First-principles data

formula	system	method	remark	O-vacancy filling reaction energy vs. ½Cl2 (q_empty = 0, q_filled = +1, E_F at CBM, favorable below zero) [eV]	O-vacancy filling reaction energy vs. ½Cl2 (q_empty = +2, q_filled = +1, E_F at CBM, favorable below zero) [eV]
chlorine-on-oxygen substitutional defect in InGaZnO4 (amorphous, 3 K/ps cooling)	parent site O, CN = 3: Ga (1.84 Å), In (2.06 Å), In (2.12 Å)	HSE06 (relaxed in HSE06)	a learned potential made the glass; not checked against measurements; one site in one model	-1.21	-1.38